DFT results

rhombohedral Mg3S3TeZn (space group R3m, No. 160) was studied in PBEsol, where its average electron effective mass equals 0.25 m₀.